tetragonal V4CrCo (space group P4/mmm, No. 123)
functional: DFT-HSE06
N(E) within ~0.2 eV of EF: 0.512 states/eV per atom